WC-type ZrSe (space group P-6m2) | r²SCAN | shear modulus G 77 GPa | tensile modulus 193 GPa
Hf2B2N (space group P-6m2) | r²SCAN | shear modulus G 203 GPa | tensile modulus 483 GPa
Ta3NbMo2C2N4 (space group Pm) | r²SCAN | shear modulus G 184 GPa | tensile modulus 462 GPa
CoAlSi (space group Pnma) | r²SCAN | shear modulus G 88 GPa | tensile modulus 225 GPa
Hf3P4 (space group I-43d) | r²SCAN | shear modulus G 81 GPa | tensile modulus 204 GPa
V4Be2C5 (space group R-3m) | r²SCAN | shear modulus G 227 GPa | tensile modulus 531 GPa
Re2IrB6 (space group Pmmn) | r²SCAN | shear modulus G 214 GPa | tensile modulus 525 GPa
Sc4AlP5 (space group I4/m) | r²SCAN | shear modulus G 65 GPa | tensile modulus 161 GPa
Be2AlVO6 (space group P-1) | r²SCAN | shear modulus G 115 GPa | tensile modulus 286 GPa
BiScTe (space group P4/nmm) | r2SCAN+rVV10 | shear modulus G 31 GPa | tensile modulus 77 GPa
ZnSc8Hf6N15 (space group C2/m) | PBEsol | shear modulus G 170 GPa | tensile modulus 412 GPa
RuIr3O8 (space group Immm) | r²SCAN | shear modulus G 108 GPa | tensile modulus 288 GPa
MgAl2Si4C6 (space group P-3m1) | r²SCAN | shear modulus G 150 GPa | tensile modulus 355 GPa
NbCu3 (space group P4/nmm) | r²SCAN | shear modulus G 45 GPa | tensile modulus 124 GPa
monazite-type CaSO4 (space group P21/c) | r2SCAN+rVV10 | shear modulus G 32 GPa | tensile modulus 85 GPa [measured: CaSO4 (anhydrite, Cmcm): shear modulus 29.1 GPa (isotropic polycrystalline average), Young's modulus 87 GPa]
Pr2MgNiO6 (space group R-3) | r²SCAN | shear modulus G 91 GPa | tensile modulus 232 GPa
Mg2CoB6 (space group Pmma) | PBEsol | shear modulus G 153 GPa | tensile modulus 361 GPa
InMoN2 (space group P3m1) | PBEsol | shear modulus G 75 GPa | tensile modulus 194 GPa
Lu2MoO6 (space group C2/c) | r2SCAN+U | shear modulus G 58 GPa | tensile modulus 152 GPa
SrMg3Hg2 (space group P6/mmm) | r²SCAN | shear modulus G 20 GPa | tensile modulus 52 GPa
LiIn3GaP3TeS (space group P2) | r2SCAN+rVV10 | shear modulus G 27 GPa | tensile modulus 69 GPa
BiCuO2 (space group C2/c) | r2SCAN+U | shear modulus G 14 GPa | tensile modulus 36 GPa
BaCdTe2 (space group P3m1) | r2SCAN+rVV10 | shear modulus G 8 GPa | tensile modulus 21 GPa
NiPtO4 (space group I41md) | r2SCAN+U | shear modulus G 80 GPa | tensile modulus 212 GPa
YSiS (space group P3m1) | r²SCAN | shear modulus G 51 GPa | tensile modulus 131 GPa
Y2Mg2Zn15 (space group R-3m) | r²SCAN | shear modulus G 57 GPa | tensile modulus 141 GPa
AuIn4Te2 (space group P-3m1) | r2SCAN+rVV10 | shear modulus G 8 GPa | tensile modulus 22 GPa
Ba2NbVO6 (space group I4/mmm) | r2SCAN+U | shear modulus G 100 GPa | tensile modulus 249 GPa
Ir2InP (space group Pmmn) | r²SCAN | shear modulus G 77 GPa | tensile modulus 204 GPa
Sc4N3 (space group Cmmm) | r²SCAN | shear modulus G 118 GPa | tensile modulus 286 GPa
Al2GeSe (space group I-42d) | r2SCAN+rVV10 | shear modulus G 35 GPa | tensile modulus 90 GPa
NaCuAl2Te4 (space group I-4) | r2SCAN+rVV10 | shear modulus G 13 GPa | tensile modulus 35 GPa